{"compound": "AlN", "system": "Ge_{Al}-N_{i} associate, charge -1, spin 1/2, about Cs symmetry, nucleus: Ge with 4 N at 1.79 to 2.03 Å, part of the defect and with the most spin", "method": "HSE06", "remark": "this charge is never the stable one; the isotropic part lacks core polarization", "⁷³Ge Fermi contact hyperfine interaction [MHz]": -401, "anisotropic ⁷³Ge hyperfine coupling constant b (A∥ = a + 2b) [MHz]": -14.0}
{"compound": "fluorinated α-Al2O3(0001) with 10.2 F/nm²", "system": "reaction Al* + 3 F* + 3 H(Me2amd)(g) → Al vacancy + Al(Me2amd)3(g) + 3 HF(g) (Me2amd = N,N'-dimethylacetamidinate) at a top Al atom (originally bonded to 3 F and 3 O), for a reconstructed variant of the surface, lateral cell area 1.37 nm²", "method": "r²SCAN+rVV10", "remark": "this method missed its lab check on which materials etch; the surface has many rebuilt forms, and lower ones may exist", "ΔE_overall per atom removed [eV]": 5.74}
{"compound": "Hf-site-substituted SrHfO3 in the perovskite structure (6 Sn per 8 f.u.)", "system": "stress-free P-1 structure, one SQS configuration", "method": "PBEsol", "remark": "not checked against measurements", "lowest zone-centre optical mode frequency (40-atom cell, LO–TO splitting neglected) [cm-1]": 71, "highest Γ-point optical phonon frequency (40-atom cell, without LO-TO splitting) [cm-1]": 790}
{"compound": "m-ZrO2 (-111) slab in vacuum (P21/c, 6 cation layers)", "system": "H2O coverage of 2 per face, 2 La in place of Zr and 1 missing O per 44 Å² cell, dopants in the second cation plane from the surface", "method": "r²SCAN on r²SCAN+rVV10 geometries", "remark": "not checked against measurements", "La solution energy with hexagonal La2O3 as reactant and monoclinic ZrO2 as product [eV per La]": 0.715}
{"compound": "the reactant complex of the gas-phase ligand exchange YCl3 + AlH(CH3)2 → YHCl2 + Al(CH3)2Cl", "system": "singlet", "method": "PW6B95-D3(BJ)//ωB97X-D3(BJ)", "remark": "not checked against measurements", "298 K enthalpy referenced to the isolated reactants [kJ/mol]": -138.2}
{"compound": "gas-phase ligand exchange Ti(N(CH3)2)2Cl2 + BH3 → TiH(N(CH3)2)Cl2 + BH2N(CH3)2", "method": "CCSD(T)//ωB97X-D3(BJ)", "remark": "not checked against measurements", "molar reaction enthalpy ΔrH at T = 298 K [kJ/mol]": -30.2}
{"compound": "anatase TiO2", "space_group": "I4_1/amd, tetragonal", "system": "Zn_{Ti} center, charge state 0", "method": "r2SCAN", "remark": "such values missed their lab check; metastable, as the same atoms form a lower defect", "initial-state chemical shift of the oxygen 1s binding energy for one atom 4.0 Å from the centre of the defect, referenced to the perfect lattice [eV]": 1.95}
{"compound": "wurtzite CdS, space group P6₃mc (No. 186), doped with Br at 1.39% of the S sites (2.8×10^20 cm^-3)", "system": "charge-neutral periodic doping, cell fixed to the undoped r2SCAN+rVV10 lattice, dopant site symmetry 3m", "method": "r2SCAN", "remark": "not checked against measurements", "interatomic distance from Br averaged over its first nearest neighbors (1NN) [Å]": 2.844, "shortest nearest-neighbour bond length at the bromine atom [Å]": 2.837, "longest bond length around Br [Å]": 2.864, "magnitude of the Br off-centring from the lattice site [Å]": 0.01, "average first-nearest-neighbor (1NN) distance at the host site prior to substitution [Å]": 2.534}